Rb2Co2O5 (Fdd2, #43); the learned potential PET-OMATPES, at its own relaxed structure and not DFT's; volume V after geometry optimisation with a machine-learned force field 17.72 Å^3/atom; formation energy ΔEf with structures relaxed and evaluated by a machine-learned interatomic potential -1.238 eV atom⁻¹; ML-potential decomposition energy (negative if stable, all structures relaxed with the same potential) 161 meV atom⁻¹
manganese orthogermanate (Fd-3m, #227); r²SCAN; net magnetic moment μ 0.00 μB/atom
Ti2Cu2In (I4/mmm, #139), non-spin-polarized; r²SCAN; ΔHf -0.12 eV atom⁻¹
Ti2PtCu (I4/mmm, #139); r²SCAN; D_calc 9.95 g cm⁻³; energy above the lowest-energy combination of other phases 67 meV atom⁻¹; cohesive energy per atom 5.27 eV atom⁻¹; DOS(EF) 0.86 per eV per atom
La3Al (Pm-3n, #223); r²SCAN; atomic volume 32.5 Å^3/atom
thorium nitride fluoride (R-3m, #166), gap: G0W0, wavelength: 589, thickness: 500; r2SCAN with independent particles and G0W0's gap, where absorption reaches 1 per μm; optical absorption edge taken at α = 1 μm⁻¹ 4.45 eV
KFeRuF7 (Imma, #74); r²SCAN; D_calc 3.62 g cm⁻³; cohesive energy per atom 4.22 eV atom⁻¹
A15 Ti3Ir; PBE; D_calc 8.84 g cm⁻³; energy above the lowest-energy combination of other phases -36 meV atom⁻¹; cohesive energy per atom 6.37 eV atom⁻¹; DOS(EF) 1.53 per eV per atom
olivine lithium manganese phosphate; HSE06; net magnetic moment μ 0.00 μB/atom
manganese(II) oxide (Pmn21, #31); r²SCAN; D_calc 4.45 g cm⁻³; energy above the lowest-energy combination of other phases 40 meV atom⁻¹; cohesive energy per atom 4.90 eV atom⁻¹; vs lab value: MnO (cubic, Fm-3m): density = 5.37 g/cm³ (298 K); MnO (rock-salt, Fm-3m): cohesive energy = 4.75 eV per atom
BaPb3Cl4F4 (P4mm); HSE06; net magnetic moment μ 0.00 μB/atom
K2PtCl6-type Rb2MoCl6; PBE; maximum local moment m_max 1.34 μ_B; Js 0.09 T; magnitude of the spin polarization at the Fermi level 100 %; ferromagnetic stabilization energy relative to the lowest competing magnetic order 27 meV per magnetic atom